Simulation summary

Crystal & Symmetry & Case & Theory & Remark & Result \\
\hline
wurtzite AlN & P6$_{3}$mc, No. 186 & substitutional iron on the aluminum site ($\mathrm{Fe_{Al}}$), charge +1, spin 2, about C3v symmetry, nucleus: Al with 4 N at 1.87 to 1.90 Å, 3.14 Å from the atom with the most spin, mean of 6 alike & r²SCAN on HSE06 geometries & the isotropic part lacks core polarization & isotropic hyperfine parameter a for ²⁷Al 4.48 MHz; b(²⁷Al) = (A$_{∥}$ − A$_{iso}$)/2 0.87 MHz \\
F diffusion along the Σ11 (332)[1-10] symmetric tilt grain boundary in bcc W & - & - & r²SCAN & this method missed its lab check & interstitial F E$_{m}$ ∥ [1$\bar{1}$0] 2.48 eV; interstitial F E$_{m}$ ∥ [11$\bar{3}$] 1.06 eV \\
non-crystalline In–Ga–Zn oxide with [In]:[Ga]:[Zn] = 2:1:2 & - & Zn atom (bonded to 4 O; 3.89 Å from the defect) at an O vacancy holding one H (charge +1; as H on metal; the missing O was bonded to 2 In and 1 Zn; nearest metals In at 2.1 Å, Zn at 2.5 Å, Zn at 2.6 Å, In at 2.7 Å and Zn at 3.2 Å) & r²SCAN & such values missed their lab check; a learned potential made the glass & C_Q (e²qQ/h) of ⁶⁷Zn 28.3 MHz; η (EFG) 0.64 \\
C & Fd-3m & cleavage through a sheet of interstitial Li in the (111) plane, 4.56 Li per nm² or 1 per 4 primitive cells of the plane, neutral cell, cut between atomic planes 1.54 Å apart & PBEsol on rescaled r²SCAN geometries & not checked against measurements; may be of another magnetic state & change in work of separation per Li solute atom vs. the undoped crystal, without surface relaxation -7.33 eV; critical stress σ$_{c}$ for rigid cleavage, estimated at the r²SCAN peak-stress opening 57.4 GPa; relative change in peak traction compared with the pure crystal, estimated at the r2SCAN peak opening -46.0 % \\
Ni3 Si1 & Pm$\bar{3}$m, No. 221 & platinum diffusion by exchange with a vacancy, substituting for Ni, as a complex with a vacant Ni site & RPBE on r²SCAN geometries & the same calculation in r2SCAN missed its lab check; an upper bound & extrinsic diffusion activation energy (fixed vacancy concentration) 0.89 eV \\
amorphous In-Ga-Zn oxide (In:Ga:Zn = 3:1:1) & - & O atom (bonded to 2 In, 1 Ga and 1 Zn; 2.55 Å from the defect) at an O vacancy holding one H (charge +1; as H on metal; the missing O was bonded to 2 In, 1 Ga and 1 Zn; nearest metals Ga at 1.7 Å, In at 2.2 Å, In at 2.3 Å, Zn at 2.7 Å and Ga at 3.2 Å) & r²SCAN & not checked against measurements; a learned potential made the glass; includes a lasting rearrangement of the glass; without the cell's charged background, about 0.2 eV higher per unit of positive charge; with the core hole its sign may differ & O 1s BE shift (initial state only) vs. mean O BE of the defect-free film 0.47 eV; initial-state chemical shift of the O 1s XPS binding energy from the same atom's defect-free value 0.18 eV \\
non-crystalline In–Ga–Zn oxide with [In]:[Ga]:[Zn] = 3:2:1 & - & O atom (bonded to 2 In, 1 Ga and 1 Zn at 1.82 to 2.52 Å), quenched, defect-free, sample ID 7 & LAK on r²SCAN geometries & such values missed their lab check; a learned potential made the glass & C_Q(¹⁷O) -2.85 MHz \\
monoclinic Ga$_{2}$O$_{3}$ & - & aluminum–iron defect pair ($\mathrm{Al_{Ga}}$–$\mathrm{Fe_{Ga}}$), charge 0, spin 5/2, on the Ga site with 6 O at a mean 2.00 Å and the Ga site with 6 O at a mean 2.00 Å, about C1 symmetry, nucleus: O with 2 Ga at 1.83 to 1.95 Å and 1 Fe at 1.96 Å, 1.96 Å from the atom with the most spin & r²SCAN on HSE06 geometries & in a test radical the isotropic part was over 25% off the all-electron value & isotropic ¹⁷O hyperfine constant A$_{iso}$ -15.6 MHz; electron–nuclear dipolar coupling constant T for ¹⁷O (A∥ = A$_{iso}$ + 2T) -2.53 MHz \\
substitutional Re on the Ti site in amorphous Ti$_{47}$N$_{33}$O$_{20}$ & - & site-averaged & r²SCAN & not checked against measurements; a learned potential made the glass; the electronic state varies in some hops; sites were chosen for an easy hop of the host's atom & ΔE‡ for the hop into a neighboring Ti vacancy 1.81 eV; difference in vacancy-mediated diffusion activation energy from Ti self-diffusion, taken as barrier difference less vacancy binding energy 0.86 eV \\
amorphous InZnO_x (In/Zn = 1/1) & - & In atom (bonded to 5 O; 3.90 Å from the defect) at an O vacancy holding one H (charge +1; as H on metal; the missing O was bonded to 1 In and 3 Zn; nearest metals In at 1.8 Å, Zn at 2.1 Å, Zn at 2.3 Å, Zn at 3.1 Å and Zn at 3.3 Å) & LAK on r²SCAN geometries & such values missed their lab check, which had only other elements; a learned potential made the glass; includes a lasting rearrangement of the glass; the sign means little, as η is near 1 & ¹¹⁵In quadrupole coupling C_Q (eQV_zz/h) -288 MHz \\
amorphous Ga-Zn oxide (Ga:Zn = 5:1) & - & O atom (bonded to 3 Ga; 3.85 Å from the defect) at interstitial H (charge -1; as a hydroxyl; nearest metals Ga at 2.4 Å, Ga at 2.5 Å, Ga at 2.5 Å, Ga at 2.6 Å and Zn at 2.6 Å) & LAK on r²SCAN geometries & such values missed their lab check; a learned potential made the glass; metals trap two of the electrons; includes a lasting rearrangement of the glass & C_Q(¹⁷O) 5.45 MHz \\
the gas-phase ligand exchange TiCpCl3 + SiH3N(CH3)2 → Ti(N(CH3)2)CpCl2 + SiH3Cl & - & - & ωB97M-V//ωB97X-D3(BJ) & not checked against measurements & ΔH$_{r}$(T = 298 K) 0.8 kJ mol⁻¹; Δ$_{r}$G(100 °C, 1 bar) 15.9 kJ mol⁻¹; Δ$_{r}$G(200 °C, 1 bar) 20.0 kJ mol⁻¹; Δ$_{r}$G(300 °C, 1 bar) 24.0 kJ mol⁻¹; Δ$_{r}$G(400 °C, 1 bar) 28.1 kJ mol⁻¹ \\